* La1 Rh1 (Cmcm, orthorhombic): r²SCAN volume 23.6 Å³ per atom